At the PBEsol ΔSCF on r²SCAN+rVV10 geometries level, a C atom (in C5HF6O2; bonded to 3 F and C; one of 2 alike) of reacted hexafluoroacetylacetone (enol) (split into C5HF6O2 (on In and Zn) and H (on O)) on bare a-InGaZnO4 (surface coverage 0.86 nm⁻²) (remark: not checked against measurements; one small patch, and a learned potential made the glass; other products may be lower; less sure, as electrons probably drifted into a level that the hole pulls down) shows a core-level C 1s binding-energy shift (relative to C bonded to 3 F and C in gaseous Hhfac, 1.32, 1.34, 1.35 and 1.54 Å from its heavy neighbours) of -0.75 eV.

According to r²SCAN ΔSCF on r²SCAN+rVV10 geometries, a C atom (bonded to 2 H and O, and to Ru of the surface) of intact adsorbed HCHO on clean Ru(0001) (surface coverage 0.99 nm⁻²) (remark: not checked against measurements) has a core-level C 1s binding-energy shift (relative to C bonded to 2 H and O in gaseous HCHO, after adding the adsorbate-free surface's work function) of -5.42 eV, an initial-state part of the C 1s shift (relative to C bonded to 2 H and O in gaseous HCHO, after adding the adsorbate-free surface's work function) of -0.80 eV and a final-state (screening) part of the C 1s shift (relative to C bonded to 2 H and O in gaseous HCHO, after adding the adsorbate-free surface's work function) of -4.62 eV.